Calculated properties

* TaWSe4, 2D sheet, ε_biax = +1.5% in plane: PBE electronic density of states near the Fermi level (within about 0.2 eV) 0.507 states/eV per atom